At the DFT-HSE06 level, N on O's site near the interface of amorphous HfO2 on amorphous InGa3Zn2O8 (1.9 Å into the amorphous HfO2 from interface 1, at a site bonded to 3 Hf + 1 Zn) (remark: one site in one model; this method missed its lab check) shows an isotropic N-14 hyperfine coupling of the atom with the most spin (charge state +4) of 41.6 MHz.